Computed values

Task: estimate the RPBE//rev-vdW-DF2 result for BH2OC(CH3)(CHC(CH3)(O)) adsorbed on Ru(0001) (remark: the same calculation in rev-vdW-DF2 missed its lab check).
Answer: adsorption energy (negative if bound) -0.55 eV and formation energy (against BH3(g), H2O(g), CH4(g) and H2(g)) 4.10 eV

Q: What does HSE06-D3//r2SCAN+rVV10 give for AlMe2Cl adsorbed on zinc-blende ZnS(110), with one H2S for each top Zn, a third of them split into SH and H (associative (non-dissociative) adsorption at 0.82 nm⁻²) (remark: not checked against measurements; counts from the monomer, though the vapour can be largely dimers)?
A: The adsorption energy (negative if bound) is -1.44 eV.

Task: estimate the optB88-vdW//rev-vdW-DF2 result for SiBr3N(CH3)2 adsorbed on Si-terminated hexagonal MoSi2(10-11) (remark: the same calculation in rev-vdW-DF2 missed its lab check).
Answer: adsorption energy (negative if bound) -0.88 eV and formation energy (against CH4(g), NH3(g), SiH4(g), HBr(g) and H2(g)) -1.95 eV

Task: estimate the HSE06-D3//r2SCAN+rVV10 result for BMe3 adsorbed on hydroxylated α-Al2O3(0001), with 15.3 bridging OH per nm² (associative (non-dissociative) adsorption at 0.73 nm⁻²) (remark: not checked against measurements).
Answer: adsorption energy (negative if bound) -0.60 eV

Q: What does RPBE give for MeOH adsorbed on bare RuO2(110) (coverage 0.85 per nm², intact) (remark: the same calculation in r2SCAN+rVV10 missed its lab check; the slab's magnetism is unchecked)?
A: The adsorption energy (negative if bound) is -0.77 eV.

Task: estimate the RPBE-D3//r2SCAN+rVV10 result for Hf(NEtMe)4 adsorbed on fluorinated monoclinic HfO2(-111), with 18.3 F per nm² (associative (non-dissociative) adsorption at 0.76 nm⁻²) (remark: not checked against measurements; the surface is metastable, as it has a lower form; a bond of the surface opens).
Answer: adsorption energy (negative if bound) -2.18 eV

Task: estimate the rev-vdW-DF2 result for SiH3N(CH3)2/W(110) (clean surface) (associative (non-dissociative) adsorption at 0.88 nm⁻²) (remark: the same calculation in r2SCAN+rVV10 missed its lab check).
Answer: adsorption energy (negative if bound) -3.28 eV

Q: What does r2SCAN+rVV10 give for AlMe2Cl adsorbed on the bare GaN(10$\bar{1}$0) surface (associative (non-dissociative) adsorption at 1.01 nm⁻²) (remark: not checked against measurements; counts from the monomer, though the vapour can be largely dimers; at best metastable, as a reacted form is lower in r2SCAN+rVV10)?
A: The adsorption energy (negative if bound) is -2.95 eV.

Task: estimate the CCSD(T)-corrected RPA+rSE//r2SCAN+rVV10 result for the CH$_4$/β-Si$_3$N$_4$(0001) adsorption system with site densities of 6.0 per nm² for NH$_2$ and 6.0 per nm² for NH (associative (non-dissociative) adsorption at 0.67 nm⁻²) (remark: not checked against measurements).
Answer: adsorption energy (negative if bound) -0.11 eV

Q: What does rev-vdW-DF2 give for H2O adsorbed on N-terminated ε-TaN(10-11) (remark: this method missed its lab check)?
A: The adsorption energy (negative if bound) is -1.29 eV.

Q: What does optB88-vdW//rev-vdW-DF2 give for surface-bound TaF$_4$ on aluminum-terminated Al$_3$Ta(110) (remark: the same calculation in rev-vdW-DF2 missed its lab check)?
A: The adsorption energy (negative if bound) is -3.15 eV and the formation energy (against Ta(s), HF(g) and H2(g)) is -6.38 eV.

Q: What does vdW-DF2 give for atomic F/Cu(110), clean surface (coverage of 0.93 nm⁻²) (remark: the same calculation in r2SCAN+rVV10 missed its lab check)?
A: The adsorption energy (negative if bound) is -4.17 eV and the adsorption energy (against half a free F2 molecule) is -3.25 eV.

Q: What does rev-vdW-DF2 give for atomic S adsorbed on bare RuAl(110) (coverage 1.00 per nm²) (remark: the same calculation in r2SCAN+rVV10 missed its lab check)?
A: The adsorption energy (negative if bound) is -5.39 eV.

Q: What does r2SCAN+rVV10 in VASP give for atomic H adsorbed on bare NiSi(010), in the setting Pnma, whose b is the shortest axis (coverage 0.89 per nm²) (remark: not checked against measurements; the thin slab distorts; the surface is metastable, as it has a lower form)?
A: The adsorption energy (negative if bound) is -3.02 eV and the adsorption energy (against half a free H2 molecule) is -0.68 eV.

Task: estimate the RPA+rSE@PBEsol//r2SCAN+rVV10 result for InMe3 adsorbed on hydroxylated anatase TiO2(001), with 4.7 terminal OH per nm² (coverage 0.78 per nm², intact) (remark: not checked against measurements; the real surface's reconstruction is left out).
Answer: adsorption energy (negative if bound) -0.96 eV

Q: What does rev-vdW-DF2 give for SiH$_4$ adsorbed on Ir(111) with an F precoverage of 7.8 nm⁻² (A = 1.03 nm²) (remark: this method missed its lab check on clean surfaces; an adsorbed state may be short-lived; only a state on top of the layer, and a chemisorbed one may have been missed; it may split as it lands)?
A: The adsorption energy (negative if bound) is -0.15 eV.